{"formula": "gaseous CFICF", "xc": "ωB97M-V//ωB97X-D3(BJ)", "remark": "not checked against measurements", "first adiabatic ionization energy (cation relaxes to a rearranged structure) [eV]": 8.92}
{"formula": "bare W(110) vs. amorphous Si3N4, NH2 and NH densities 4.3 and 4.3 nm⁻²", "case": "initial uptake of tetrakis(dimethylamido)molybdenum after the inhibitor acetylacetone (enol) (100 Pa; a layer with a one-molecule gap in each cell wherever it stays), partial pressure of the precursor: 10 Pa", "xc": "transition-state theory on optB88-vdW//r2SCAN+rVV10 (no better than guessing on published processes)", "remark": "r2SCAN+rVV10 missed its lab check on sticking probabilities; first steps on ideal surfaces, not a film's selectivity; one patch of a glass that a learned potential made; the reference surface relaxed to a lower form; the slab has a lower form; this approach missed its lab check on selectivity; uptake on W(110) may be too high", "lg of the substrate-to-substrate uptake rate ratio, W(110) divided by Si3N4, T = 150 °C": 32.5, "lg of the substrate-to-substrate uptake rate ratio, W(110) divided by Si3N4, T = 250 °C": 25.6, "lg of the substrate-to-substrate uptake rate ratio, W(110) divided by Si3N4, T = 350 °C": 21.0}